Computed values

| formula | space group | method | remark | mixing energy relative to Li2BeSi and Li2BeGe in the F-43m structure [meV/atom] |
|---|---|---|---|---|
| Li6Be3Si2Ge | Imm2 | HSEsol | doubtful: it includes the strain energy of another functional's geometry | 0.020 |